DFT results

CaPtP (P63/mmc) by rev-vdW-DF2 → E_form -1.1 eV/atom